DFT results

- o-HfO2 in Pca21, O vacancy defect, charge -1, spin 1/2, on the O site with 4 Hf at a mean 2.18 Å, about C1 symmetry, nucleus: Hf with 6 O at 2.04 to 2.23 Å, 3.38 Å from the atom with the most spin: HSE (remark: hardly checked against measurements for such a metal; the electron may be partly the host's own; the orbital term is left out, and may be large; the isotropic part lacks core polarization) Hf-177 isotropic HFCC 74.2 MHz, ¹⁷⁷Hf anisotropic hyperfine parameter b (A∥ = a + 2b) 5.56 MHz